{"formula": "hexagonal Ga₂GeO₅", "sg": "P6/m", "xc": "DFT-r2SCAN", "density [g cm⁻³]": 4.63, "cohesive energy of the solid [eV per atom]": 4.83, "lab value": "Ga2GeO5 (Pnnm): density 4.98 g/cm³"}
{"formula": "hexagonal gold", "sg": "P6₃/mmc", "xc": "r2SCAN+rVV10", "K_0 [GPa]": 88, "lab value": "Au (Fm-3m): bulk modulus 171 GPa (isothermal)"}
{"formula": "cubic Ba₄Sc₃TcO₁₂", "sg": "Im3̄m", "xc": "DFT-r2SCAN", "ΔE_f [eV per atom]": -3.1}
{"formula": "orthorhombic Ni₃Os₂Al₆", "sg": "Immm", "xc": "DFT-r2SCAN", "calculated bandgap [eV]": 0.0}